Simulation summary

With DFT (r2SCAN), we obtain for an O atom (bonded to 1 Ga and 2 Zn; 2.55 Å from the defect) at interstitial H (charge -1; as H on metal; nearest metals Zn at 1.8 Å, Ga at 1.8 Å, Zn at 2.2 Å, Zn at 2.5 Å and Zn at 2.7 Å) in amorphous indium gallium zinc oxide with an atomic ratio of In:Ga:Zn = 1:1:4 (remark: such values missed their lab check; a learned potential made the glass; usually not the lowest form at this charge) a ¹⁷O QCC (C_Q) of -3.46 MHz and an EFG asymmetry parameter η of 0.71.

Calculations on the gas-phase ligand exchange Ga(CH3)3 + GeH4 → GaH(CH3)2 + GeH3CH3 with ωB97M-V//ωB97X-D3(BJ) (remark: not checked against measurements) yield an activation enthalpy ΔH‡ at 298 K for the singlet pathway from isolated reactants of 134.5 kJ/mol.

Calculations on aqueous [TaO(OH)4(H2O)]⁻ + C2H4O3 ⇌ [Ta(C2H2O3)(OH)4]⁻ + 2 H2O (ligand, in any protonation state: glycolate) with ωB97M-V/SMD//B3LYP-D4 with 12 explicit outer waters (remark: not checked against measurements, and ωB97M-V/SMD's mean absolute error on binding constants is 2.5 log units) yield a log_10 K (25 °C) of 9.4 and a standard Gibbs free energy change for the reaction at 25 °C of -53.6 kJ/mol.

Calculations on a La–W defect pair (LaZr–WHf) in hafnium zirconium oxide HfZrO4 (Pc, #7) (polar orthorhombic phase, Hf and Zr in alternate (001) planes, charge 0, spin 1/2, about C1 symmetry, nucleus: Zr with 7 O at 2.03 to 2.26 Å, 3.46 Å from the atom with the most spin) with r2SCAN on HSE06 geometries (remark: hardly checked against measurements for such a metal; the isotropic part is numerically unsure by about 3 MHz; the isotropic part lacks core polarization; in a test radical the isotropic part was over 25% off the all-electron value) yield an isotropic hyperfine parameter a for zirconium-91 of -7.25 MHz.

Calculations on WC (P-6m2) (WC-type structure, in tension along [0001], other stresses relaxed) with RPBE (remark: past the first instability in r2SCAN) yield a true stress at 15% tensile strain of 85.1 GPa, a true stress at 17.5% tensile strain of 92.0 GPa, a true stress at 20% tensile strain of 96.6 GPa, a true stress at 22.5% tensile strain of 99.3 GPa, a true stress at 25% tensile strain of 100.5 GPa and a true stress at 27.5% tensile strain of 100.9 GPa.

Calculations on SiH2Cl adsorbed on Si-terminated CoSi2(111) precovered with 3.6 CO per nm² (1.12 nm² cell) with rev-vdW-DF2 yield a shortest Si-Co distance (adsorbate Si, surface Co) of 2.33 angstrom, a shortest bond from adsorbate Si to surface Si of 2.82 angstrom, an intramolecular Si–H bond length of the adsorbed species of 1.50 angstrom and an intramolecular Si–Cl bond length of the adsorbed species of 2.12 angstrom.

With rev-vdW-DF2, we obtain for the transition state for B diffusion into Si/Ti-terminated TiSi(210) (axes b < c < a, 1.0 B atoms/nm², between its most stable site up to 2.15 Å deep and that 2.15 to 4.3 Å deep) a greatest distance moved by a host atom of 0.57 angstrom and a deformation energy E_def of the host lattice of 1.26 eV.

Calculations on near-interface oxygen vacancy in a-HfO2/a-Al2O3 (mixed Al/Hf coordination (1 Al, 2 Hf), 0.1 Å inside a-Al2O3 from interface 1) with TASK (remark: one site in one model; a metastable level in HSE06; a nearby site is lower; a lower state of another sort isn't counted; the same calculation in HSE06 missed its lab check) yield an E(+1/0) − E_V, with E_V of amorphous HfO2 of 3.34 eV.

Calculations on an isolated Au atom adsorbed on 1L-MoS2 at +3% biaxial strain with transition-state theory on rev-vdW-DF2 (remark: the same calculation in r2SCAN+rVV10 missed its lab check on barriers; the prefactor is assumed, and may be tenfold off; only a scale, as the barrier is under 3 kT) yield a k_hop per path along the easiest direction (T = 25 °C) of 1.3e+12 s⁻¹, a k_hop per path along the easiest direction (T = 100 °C) of 2.2e+12 s⁻¹, a k_hop per path along the easiest direction (T = 250 °C) of 4.4e+12 s⁻¹ and a k_hop per path along the easiest direction (T = 400 °C) of 6.9e+12 s⁻¹.

Calculations on an m-ZrO2 (-111) slab in vacuum (P21/c, 6 cation layers) (Zr-site Nd doping in the outermost metal layer, 2 Nd and 1 vacant O site per 44 Å² of film, uncapped) with r2SCAN+rVV10 (remark: not checked against measurements) yield a solution energy of neodymium for host + hexagonal Nd2O3 → Nd-doped host + monoclinic ZrO2 of -0.428 eV per Nd and a doping-induced change in the vacuum level difference (dopant-side surface minus opposite surface) of -1.29 eV.

With RPBE//rev-vdW-DF2, we obtain for the reaction Hf(cyclo[CCHCHCHCH])Cp(NH)Cl* → Hf(cyclo[CCHCHCHCH])(NH)Cl* + (Cp)* on Hf/N-terminated HfN(100) (remark: this method puts whole depositions too far uphill) a Δ_rE for separately adsorbed species of -0.17 eV.

With RPBE//r2SCAN+rVV10, we obtain for the reaction Sn* + 4 F* + 3 SiH4(g) → Sn vacancy + SnH3F(g) + 3 SiH3F(g) at a top Sn atom (originally bonded to 6 F) on SnF4 (001) surface (1.65 nm^2 surface supercell) (remark: r2SCAN+rVV10 missed its lab check on which materials etch) an energy change of the overall reaction per etched atom of -0.64 eV.

Calculations on the reaction AlH2(CH3)* → AlH(CH3)* + H* on Al/Cu-terminated θ-CuAl2(101) with r2SCAN+rVV10//rev-vdW-DF2 (remark: the same calculation in rev-vdW-DF2 missed its lab check) yield an energy barrier for the surface reaction from the adsorbed initial state of 0.12 eV and an apparent activation barrier, referenced to the gas-phase reactant of -1.72 eV.

Calculations on an In dangling bond (backed by two As and two O) with Si in place of the In near the interface of Al2O3 on In-terminated InAs(001) (1.0 Å into the InAs from interface 1, the upper cation-terminated (001) face of InAs against Al2O3) with HISS (remark: one site in one model; one charge is only metastable; the defect moves or rebonds away from this site; the same calculation in HSE06 missed its lab check) yield a +2/0 CTL relative to the InAs VBM of 1.06 eV and a +1/0 CTL relative to the InAs VBM of 0.89 eV.

Calculations on a substitutional W dopant (WC) in cubic diamond (C) (q = -1, spin S = 1/2) with PBEsol (partly with r2SCAN force constants) + T-matrix (remark: not checked against measurements; leaves out scattering by the defect's spin or reorientation; rough, as its electronic state depends on the k-points; rough, as its distortion may be an artifact of one k-point; the force constants are rough; sensitive to a small gap between the defect's levels) yield a minimum resonant phonon-scattering frequency, sharp or broad, from the phase shifts δ(ω) of 3.8 THz.

Calculations on the band of the symmetric Hf-Cl stretch of Cl bonded to Hf and In (mixed with the Hf-P stretch of P bonded to Hf and three In; one mode per cell) at the reacting site after the step HfCl4 → HfCl3* + Cl* on bare InP(110) surface with no adsorbates (supercell cross-section 1.5 nm²) with DFT-PBEsol (remark: not checked against measurements; the product may have lower forms) yield an integrated IR absorption intensity per cell, polarised along the surface normal of 8.9 km/mol.

With r2SCAN on HSE06 geometries, we obtain for a Ca–H defect pair (Ca_Al–H_i) in α-Al2O3 (charge +2, spin 1, about C1 symmetry, nucleus: O with 4 Al at 1.88 to 2.12 Å and 1 O at 2.14 Å, 7.11 Å from the atom with the most spin) an e²qQ/h for ¹⁷O of -7.02 MHz and a Voronoi atomic spin population ρ of 0.418 electrons.

Calculations on one Xe atom on freestanding graphene perforated by a six-carbon, single-hexagon pore with r2SCAN+rVV10 yield a zero-point vibrational energy (ZPVE) correction at the penetration transition state, referenced to the free gas of 0.010 eV.

With ωB97X-D3(BJ), we obtain for the entrance-channel complex for gas-phase formation of Rh(SiHCl2)(CO)2 from RhCl(CO)2 and SiHCl by insertion (spin-zero state) an entropy with respect to the infinitely separated reactants (298 K, 1 bar) of -173.1 J/(mol K), a length of the extra rhodium-hydrogen bond connecting the two reaction partners of 1.70 angstrom, a Mayer bond order (MBO) of the additional Rh–H bond linking the reactants of 0.44 and a sum of Hirshfeld atomic charges Σq over the fragment from reactant 1 of 0.09 e.

Calculations on a surface Zr atom (bonded to 6 O, and to F of the adsorbate; 1.2 Å below the adsorbate-free surface's top heavy atom) beside intact adsorbed CF4 on bare m-ZrO2(-111) surface (at a coverage of 0.75/nm²) with PBEsol ΔSCF on r2SCAN+rVV10 geometries (remark: its lab check passed, but had no case like this; less sure for a transition metal in a compound) yield a zirconium 3d5/2 core-electron binding energy shift (ΔCEBE) from the same level in the substrate of 0.19 eV.

With harmonic transition-state theory on RPBE//rev-vdW-DF2, we obtain for the reaction Rh(EtCp)(chd)* → Rh(chd)* + (EtCp)* on Rh(111) precovered with 1.3 (EtCp) per nm² (1.57 nm² cell, chd: 1,3-cyclohexadiene) (remark: the path may rise further; any barrier to entering the layer is left out; only an estimate, as no saddle converged; may be too fast, as any rise to the separated fragments isn't counted) a common logarithm of the reaction probability per surface collision from the gas phase at 300 °C, layer blocking not included of -20.7.

With r2SCAN on r2SCAN+rVV10 geometries, we obtain for a C atom (bonded to 3 C) of intact adsorbed Ru(EtCp)2 on clean β-Si3N4(0001) surface (at a coverage of 0.67/nm²) (remark: the surface is metastable, as it has a lower form; partly dissociated, with a bond stretched by over 18%; less sure, as electrons probably drifted into a level that the hole pulls down) a Bader atomic charge q(C) in the core-hole final state, hole charge counted of -1.16 e and a Bader electrons gained by the adsorbate upon core-hole creation (overestimates the charge transfer) of 0.40.

With DFT-PBEsol, we obtain for the band of the O-H stretch of weakly hydrogen-bonded OH bonded to Si (the higher in wavenumber of 2 such; one mode per cell) at the reacting site before the step O-HfI3* + H2O → O-HfI2(OH)* + HI (earlier: HfI4 binds at O-H and loses I as HI) on hydroxylated α-cristobalite SiO2(101) (single silanols, 4.9 OH/nm²) (supercell cross-section 1.6 nm²) (remark: not checked against measurements; rough, from few k-points) an IR intensity per cell summed over both in-plane directions of 450 km/mol.

Calculations on a vacancy of O next to a vacancy of O in ZrSiO4 (I41/amd) (charge +1, spin 1/2, about C2v symmetry, nucleus: Si with 2 O at 1.65 Å, with the most spin) with PBEsol on HSE06 geometries yield a Voronoi atomic spin population ρ of 0.321 electrons.